Computed values

formula & space group & system & theory & remark & result \\
\hline
ZrFe$_{2}$Sn intermetallic & Fm$\bar{3}$m, No. 225 & - & GGA-PBEsol & - & refractive index at 589 nm 3.660; refractive index at 193 nm 1.650; extinction coefficient at 193 nm 2.138 \\
Au$_{2}$CuAgS$_{8}$ (gold copper silver sulfide) & P2, No. 3 & - & GGA-PBEsol & doubtful: two programs disagree under PBEsol & refractive index at 589 nm 2.712 \\
Th3P4-type Th$_{3}$As$_{4}$ & - & Sn$_{As}$, 1 in 16 & GGA-PBEsol & doubtful & refractive index at 589 nm 4.485 \\
RbCsAu4As2 & F222 & - & HSE06 & doubtful & refractive index at 589 nm 4.531 \\
Rh$_{6}$CoNiAl$_{8}$ intermetallic & I4/mmm, No. 139 & - & v2-sregTM & doubtful & refractive index at 589 nm 2.862 \\
LiRhSe$_{2}$ (lithium rhodium selenide) & P$\bar{3}$m1, No. 164 & - & rVV10 & doubtful: the k-mesh, or the interpolation on it, may be too coarse & refractive index at 589 nm 3.610; extinction coefficient at 193 nm 1.577 \\
Ca6SbP5 & P31m & - & HSE06 & doubtful & refractive index at 589 nm 3.409; extinction coefficient at 589 nm 0.094 \\
InGa4Sb5 & Imm2 & - & GGA-PBEsol & doubtful & refractive index at 589 nm 4.016; extinction coefficient at 589 nm 1.926 \\
TiMnFeAl intermetallic & F$\bar{4}$3m, No. 216 & - & r²SCAN & doubtful: two programs disagree under PBEsol & refractive index at 589 nm 2.646; extinction coefficient at 589 nm 2.637; extinction coefficient at 193 nm 1.994 \\
ordered BaTa$_{0.5}$Nb$_{0.5}$O$_{3}$ & Fm$\bar{3}$m, No. 225 & - & r²SCAN & doubtful: two programs disagree under PBEsol & refractive index at 589 nm 0.593; extinction coefficient at 589 nm 0.533; extinction coefficient at 193 nm 1.270 \\
CuAgHgSiSe$_{2}$Te$_{2}$ & Aem2, No. 39 & - & GGA-PBEsol & doubtful: two programs disagree under PBEsol & refractive index at 589 nm 3.243; extinction coefficient at 589 nm 1.425 \\
BaSrRu2O6 & Imm2 & - & GGA-PBEsol & - & refractive index at 589 nm 1.935; refractive index at 193 nm 1.822 \\
Sr2GeAs2 & P21/c & - & r²SCAN & doubtful & refractive index at 589 nm 3.682 \\
NbVMo$_{2}$Pt$_{8}$ intermetallic & Fmmm, No. 69 & - & GGA-PBEsol & doubtful: two programs disagree under PBEsol & refractive index at 589 nm 4.988; extinction coefficient at 589 nm 4.159 \\
rutile SnO$_{2}$ & P4$_{2}$/mnm, No. 136 & Ge$_{O}$, 25% Ge & LDA & doubtful & refractive index at 589 nm 2.731 \\